{"compound": "H-transfer step from adsorbed CH₃C(CH₂)(CH₃)NH₂ to the Mo(110) surface, CH₃C(CH₂)(CH₃)NH₂* → CH₃C(CH)(CH₃)NH₂* + H*", "method": "harmonic transition-state theory on optB88-vdW//rev-vdW-DF2", "remark": "the same calculation in rev-vdW-DF2 missed its lab check on barriers", "log10 of the forward rate coefficient in s⁻¹ at 200 °C": 8.9, "log10 of the forward rate coefficient in s⁻¹ at 300 °C": 9.6, "log10 of the forward rate coefficient in s⁻¹ at 400 °C": 10.1, "log10 kb (s⁻¹ per site, unit coverages) at 300 °C": 3.5}
{"compound": "the reaction CNC(CH2)NC* → CH2CNC* + CN* on Ru(0001) precovered with 9.8 O per nm²", "system": "1.02 nm² cell", "method": "harmonic transition-state theory on optB88-vdW//rev-vdW-DF2", "remark": "the same calculation in rev-vdW-DF2 missed its lab check on clean surfaces' barriers", "log10 of the forward rate coefficient in s⁻¹ at 200 °C": -0.8, "log10 of the forward rate coefficient in s⁻¹ at 300 °C": 1.6, "log10 of the forward rate coefficient in s⁻¹ at 400 °C": 3.3, "log10 kb (s⁻¹ per site, unit coverages) at 300 °C": 13.1}
{"compound": "the reaction CH3CH2CH* → CH3CH2C* + H* on Ni/Si-terminated NiSi(010) (axes b < a < c)", "method": "harmonic transition-state theory on r2SCAN+rVV10//rev-vdW-DF2", "remark": "the same calculation in rev-vdW-DF2 missed its lab check on barriers", "log10 of the forward rate coefficient in s⁻¹ at 200 °C": 4.7, "log10 of the forward rate coefficient in s⁻¹ at 300 °C": 6.1, "log10 of the forward rate coefficient in s⁻¹ at 400 °C": 7.2, "log10 kb (s⁻¹ per site, unit coverages) at 300 °C": 6.7}
{"compound": "reaction Rh(cod)* → Rh(cyclo[CH2CH2CHCHCH2CHCHCH])* + H* on Rh(111) precovered with 4.0 N per nm²", "system": "1.01 nm² cell, cod: 1,5-cyclooctadiene", "method": "harmonic transition-state theory on RPBE//rev-vdW-DF2", "remark": "the barrier may be too low, as DFT didn't follow the whole path", "log10 of the forward rate coefficient in s⁻¹ at 200 °C": 0.6, "log10 of the forward rate coefficient in s⁻¹ at 300 °C": 2.8, "log10 of the forward rate coefficient in s⁻¹ at 400 °C": 4.4, "log10 kb (s⁻¹ per site, unit coverages) at 300 °C": 8.1}
{"compound": "H-transfer step from adsorbed CH₂CH to the Co(0001) surface, CH₂CH* → C₂H₂* + H*", "method": "harmonic transition-state theory on optB88-vdW//rev-vdW-DF2", "remark": "the same calculation in rev-vdW-DF2 missed its lab check on barriers", "log10 of the forward rate coefficient in s⁻¹ at 200 °C": 10.6, "log10 of the forward rate coefficient in s⁻¹ at 300 °C": 11.0, "log10 of the forward rate coefficient in s⁻¹ at 400 °C": 11.2, "log10 kb (s⁻¹ per site, unit coverages) at 300 °C": 4.5}
{"compound": "the reaction C2H6* → 2 CH3* on Si/Ti-terminated Ti5Si3(0001)", "method": "harmonic transition-state theory on rev-vdW-DF2", "remark": "this method missed its lab check on barriers; the program warned about an electronic state", "log10 of the forward rate coefficient in s⁻¹ at 200 °C": -3.7, "log10 of the forward rate coefficient in s⁻¹ at 300 °C": -0.8, "log10 of the forward rate coefficient in s⁻¹ at 400 °C": 1.2, "log10 kb (s⁻¹ per site, unit coverages) at 300 °C": -16.4, "log10 of the probability of reaction per surface impingement from the gas at 300 °C": -12.8}
{"compound": "N-transfer step from adsorbed CH₃C(CH₂)(CH₃)N to the W(110) surface, CH₃C(CH₂)(CH₃)N* → CH₃C(CH₂)CH₃* + N*", "method": "harmonic transition-state theory on r2SCAN+rVV10//rev-vdW-DF2", "remark": "the same calculation in rev-vdW-DF2 missed its lab check on barriers", "log10 of the forward rate coefficient in s⁻¹ at 200 °C": 6.2, "log10 of the forward rate coefficient in s⁻¹ at 300 °C": 7.4, "log10 of the forward rate coefficient in s⁻¹ at 400 °C": 8.3, "log10 kb (s⁻¹ per site, unit coverages) at 300 °C": 1.0}
{"compound": "the reaction Al(CH3)3* → Al(CH3)2* + CH3* on Al-terminated RuAl(100)", "method": "harmonic transition-state theory on optB88-vdW//rev-vdW-DF2", "remark": "the same calculation in rev-vdW-DF2 missed its lab check on barriers", "log10 of the forward rate coefficient in s⁻¹ at 200 °C": 4.1, "log10 of the forward rate coefficient in s⁻¹ at 300 °C": 5.8, "log10 of the forward rate coefficient in s⁻¹ at 400 °C": 6.9, "log10 kb (s⁻¹ per site, unit coverages) at 300 °C": 7.4, "log10 of the probability of reaction per surface impingement from the gas at 300 °C": -0.8}